V2MoFe (P4/mmm), neutral Mo-on-V antisite, 32-atom cell, from the pure elements | HSE06 hybrid DFT (remark: doubtful: it includes the strain energy of another functional's geometry) | formation energy 1.00 eV
InTi$_2$ (#194), C$_{i}$ (q = 0), 36-site supercell, all Δμ = 0 relative to the elemental phases | DFT (PBEsol) (remark: doubtful: the cell, or its vacuum, may be too small for this result) | formation energy -0.72 eV
Al$_5$As$_5$GaSb (#6), v$_{Al}$ (q = 0) (site 5 of 5), 48-site supercell, all Δμ = 0 relative to the elemental phases | BEEF-vdW | formation energy 3.21 eV
CaInGaF6 (P312), neutral Li interstitial, 27-atom cell, from the pure elements | r2SCAN+rVV10 | formation energy -1.55 eV
Ag$_4$HfSc (#123), v$_{Sc}$ (q = 0), 24-site supercell, all Δμ = 0 relative to the elemental phases | MACE-MPA-0 (machine-learned potential) | formation energy 2.16 eV
AuGe$_2$In$_3$Sr$_3$ (#157), v$_{Ge}$ (q = 0), 27-site supercell, all Δμ = 0 relative to the elemental phases | MACE-MPA-0 (machine-learned potential) | formation energy 0.82 eV
AgAuPdSc (#119), v$_{Pd}$ (q = 0), 32-site supercell, all Δμ = 0 relative to the elemental phases | r2SCAN+SOC (remark: doubtful: it includes the strain energy of another functional's geometry) | formation energy 1.85 eV
LiAg2NbSe4 (P-42m), neutral Se-on-Nb antisite, 32-atom cell, from the pure elements | SCAN+rVV10 (remark: doubtful: it includes the strain energy of another functional's geometry) | formation energy 5.59 eV